Calculated properties

r²SCAN predicts that Ga-on-Hf substitutional defect near the amorphous HfO2/amorphous InGaZn4O7 heterointerface (distance to interface 2 = 6.0 Å, in a-HfO2, O coordination number 6) (remark: one site in one model; the glass itself may hold the carrier; involves a charge at which the stack's own anions bond to each other; the same calculation in HSE06 missed its lab check) has a (+1/-1) charge transition level above the VBM of amorphous InGaZn4O7 of 0.79 eV.